Simulation summary

The reaction Nb-O + H2 → Nb-H + H-O of one molecule with one Nb-O bond in Nb2O5 (amorphous) (one representative site, d(Nb–O) = 1.89 Å, ∠Nb–O–Nb = 139°, attacked Nb bound to 7 O, leaving O to 2 Nb) was studied in transition-state theory on r²SCAN+rVV10 (remark: not checked against measurements; a learned potential made the glass; other bonds change too; the search is unsure in glasses with a metal; reducing the cations instead may be far more favourable; the attacked bond doesn't fully break; no tunnelling or back reaction), where its log10 of the rate constant in s⁻¹ (once the molecule is beside the bond, 400 °C) equals -2.6, its log10 of the rate per bond in s⁻¹ (in equilibrium with the gas at 1 bar, 400 °C) equals -8.5, its log10 of the rate constant in s⁻¹ (once the molecule is beside the bond, 900 °C) equals 3.3 and its log10 of the rate per bond in s⁻¹ (in equilibrium with the gas at 1 bar, 900 °C) equals -2.1.

the reaction Ru(C6H6)(chd)* → Ru(chd)* + C6H6* on Ru(0001) precovered with 7.5 CO per nm² (1.59 nm² cell, chd: 1,3-cyclohexadiene) was studied in harmonic transition-state theory on r²SCAN+rVV10//rev-vdW-DF2 (remark: the same calculation in rev-vdW-DF2 missed its lab check on clean surfaces' barriers; the path may rise further; only an estimate, as no saddle converged; may be too fast, as any rise to the separated fragments isn't counted), where its log10 of the forward rate constant in s⁻¹ (200 °C) equals 3.0, its log10 of the forward rate constant in s⁻¹ (300 °C) equals 4.6 and its log10 of the forward rate constant in s⁻¹ (400 °C) equals 5.7.

Within LAK on r²SCAN geometries, an In atom (bonded to 5 O; to 6 O without the defect; 2.45 Å from the defect) at an O vacancy with one H 2.2 Å away (charge -1; as H on metal; the missing O was bonded to 1 In, 1 Ga and 2 Zn; the metals nearest to the vacant site are Zn at 1.4 Å, Ga at 1.5 Å, Zn at 2.0 Å, In at 2.4 Å and Zn at 3.4 Å) in amorphous In-Ga-Zn oxide (In:Ga:Zn = 4:2:3) (remark: such values missed their lab check, which had only other elements; a learned potential made the glass; it may ionize in a larger cell; metals trap two of the electrons, and in HSE06 such forms are almost never as stable as charge +1; the sign means little, as η is near 1) is found to have a quadrupole coupling C_Q of ¹¹⁵In of 270 MHz.

Within ωB97M-V/SMD//B3LYP-D4 with no outer waters, the aqueous species Hf(HPO4)2(OH)(H2O)2⁻ (pentagonal bipyramidal, singlet, ligand bound by 4 phosphoryl O, protonated at phosphoryl O ×2; ligand, in any protonation state: phosphate) is found to have a lowest Wiberg bond order from Hf to the ligand's phosphoryl O of 0.50, a highest Wiberg bond order from Hf to the ligand's phosphoryl O of 0.52, a Wiberg bond order from Hf to hydroxide of 0.89, a lowest Wiberg bond order from Hf to water of 0.31 and a highest Wiberg bond order from Hf to water of 0.36.

The reaction Al* + 3 F* + SiBr4(g) → Al vacancy + AlF2Br(g) + SiFBr3(g) at a top Al atom (originally bonded to 5 F) on α-AlF3(11-20) (1.39 nm² supercell) was studied in ωB97M-V//r²SCAN+rVV10 (remark: r2SCAN+rVV10 missed its lab check on which materials etch), where its overall reaction energy per atom removed equals 3.73 eV.

Within RPBE//r²SCAN+rVV10, the reaction Sc(OH)3* → Sc vacancy + Sc(OH)3(g) at a top Sc atom (originally bonded to 5 F) on ScF3(100) at its fivefold site (1.62 nm² supercell) (remark: not checked against measurements; includes a rearrangement of the surface; the vacancy's form may be peculiar to r2SCAN+rVV10) is found to have a desorption energy of the etch product of 4.63 eV.

diffusion of the interstitial H along the coincidence interface of Al3Sc(111) with Si-terminated 3C-SiC(111) (4:13 heterointerface supercell, azimuthal angle 13.9°, misfit strain of 4.1% and 4.1% accommodated in SiC) was studied in RPBE (remark: the same calculation in r2SCAN missed its lab check; an idealized interface), where its segregation energy from the same defect in bulk Al3Sc (negative if bound) equals -0.84 eV.

Within DFT-HSE06, an aluminum-for-tin substitution neighboring an indium-for-tin substitution in tetragonal rutile SnO2 (charge -1, spin 1/2, about Cs symmetry, nucleus: In with 6 O at 2.11 to 2.31 Å, part of the defect, 2.31 Å from the atom with the most spin) (remark: the isotropic part lacks core polarization) is found to have a principal ¹¹⁵In hyperfine value (smallest in size) of -48.0 MHz, a principal ¹¹⁵In hyperfine value (middle in size) of -48.6 MHz and a principal ¹¹⁵In hyperfine value (largest in size) of -54.5 MHz.

Within LC-ωPBE-D3(BJ)/SMD//B3LYP-D4 with no outer waters, the aqueous conversion of [Y(C2O4)(OH)(H2O)5] (dodecahedral, singlet, ligand bound by 2 carboxyl O) to [Y(C2O4)(OH)(H2O)3] (trigonal prismatic, singlet, ligand bound by 2 carboxyl O) (balanced by liquid water; ligand, in any protonation state: oxalate) (remark: not checked against measurements) is found to have a standard Gibbs energy change at 25 °C of -3.5 kJ/mol.

An ordered monolayer of the alcohol C10H5F17O (R-OH → RO* + ½ H2, R = 1H,1H,2H,2H-perfluorodecyl) on bare Co(0001) (3.81 molecules per nm², 2 per cell) was studied in rev-vdW-DF2 (remark: not checked against measurements; uncertain by about 0.2 μB), where its change in the ferromagnetic slab's spin moment on coating equals 0.0 μB per molecule.

Within DFT-PBEsol, Pca21 HfO2 with S replacing 1.56% of the anions (Hf32O63S cell at its equilibrium lattice parameters) is found to have a mean static permittivity (at fixed strain) of 22.8, a static permittivity along the long axis a (at fixed strain) of 20.4, a static permittivity along b (at fixed strain) of 25.2 and a static permittivity along the polar axis c (at fixed strain) of 22.6.

Within DFT-PBEsol, the band of the bend of OH bonded to Ga and In (the 2nd highest in wavenumber of 4 such; one mode per cell) at the reacting site after the step O-H* + O-WF5* → (O)2WF4* + HF (earlier: WF6 binds at O-H and loses F as HF) on amorphous InGaZnO4 with 6.9 OH per nm² (1.2 nm² cell) (remark: not checked against measurements; one small patch, and a learned potential made the glass; the product may have lower forms) is found to have an infrared intensity (per cell, field normal to the surface) of 2.0 km/mol.